ScWV4 [F-43m] | MS2 | calculated energy band gap 0.0 eV